Calculated properties

rev-vdW-DF2 run on Ir(cyclo[C(CH2CH2)CHCHCHCH])(cod) adsorbed on Ir(100), cod: 1,5-cyclooctadiene (remark: an adsorbate's ring lies on the surface, and has nearly left its metal) finished: shortest Ir_ads–Ir_surf distance = 2.70 Å, shortest C–Ir bond length between adsorbate and surface = 2.14 Å, longest Ir-C bond length in the adsorbate = 2.27 Å, r_max(C–C), adsorbate-internal bonds = 1.54 Å